Simulation summary

Sn4SrCs2 (P2_1/m), temperature: 300, doping: 20; a constant relaxation time in r2SCAN with spin-orbit coupling; thermopower at 300 K for electron doping of 10²⁰ cm⁻³ within the constant scattering time approximation -219 uV/K; Seebeck coefficient at 300 K and a hole concentration of 10²⁰ cm⁻³ in the constant relaxation time approximation 150 uV/K
SnCu4RaSe4 (Amm2), temperature: 300, doping: 20; a constant relaxation time in r2SCAN with spin-orbit coupling; thermopower at 300 K for electron doping of 10²⁰ cm⁻³ within the constant scattering time approximation -131 uV/K; Seebeck coefficient at 300 K and a hole concentration of 10²⁰ cm⁻³ in the constant relaxation time approximation 179 uV/K